DFT results

rigid-ion Morse (force field) gives Ba3ZrTi2O9 [Amm2] (+3% biaxial strain in the (100) plane) (remark: doubtful) an energy relative to the unstrained cell of 20.12 meV/atom and a mean in-plane stress, positive in tension of 7.041 GPa.
rev-vdW-DF2 predicts that h-BN [P63/mmc] (+2% biaxial strain in the (0001) plane) has an energy relative to the unstrained cell of 22.55 meV/atom and a mean in-plane stress, positive in tension of 19.58 GPa.
PBE predicts that AlSc3O6 [Cm] (+1.6% strain applied along the [010] axis) has an energy relative to the unstrained cell of 2.157 meV/atom and a uniaxial stress, positive in tension of 3.944 GPa.
PBE gives CdZnTe2 [P-4m2] (-1.5% uniaxial strain along [100]) an energy relative to the unstrained cell of 0.653 meV/atom and a uniaxial stress, positive in tension of -0.631 GPa.
PET-OMat-S (machine-learned potential) predicts that a two-dimensional crystal of tungsten disulfide (ε_yy = +3.2%, other strain components zero, y in-plane and ⊥ shortest lattice vector) has an energy relative to the unstrained cell of 11.93 meV/atom and a uniaxial stress, positive in tension of 4.030 N/m.
PBE gives PbGeSi14 [P-42m] (-0.8% uniaxial strain along [001]) an energy relative to the unstrained cell of 0.466 meV/atom and a uniaxial stress, positive in tension of -0.846 GPa.
PW91 gives AlN [F-43m] (+0.8% uniaxial strain along [111]) an energy relative to the unstrained cell of 0.880 meV/atom and a uniaxial stress, positive in tension of 3.269 GPa.
PBEsol predicts that Zn5CdS6 [P3m1] (ε_biax = +3% in the (0001) plane) has an energy relative to the unstrained cell of 14.53 meV/atom and a mean in-plane stress, positive in tension of 3.847 GPa.